Simulation summary

Q: What does GGA-PBEsol give for CsPbBr3 (I4/mcm)?
A: The energy of formation is -1.42 eV per atom.

Q: What does r²SCAN give for HfZrMo4O16 (C2) (+1% biaxial strain in the (001) plane)?
A: The volume is 13.1 Å³ per atom.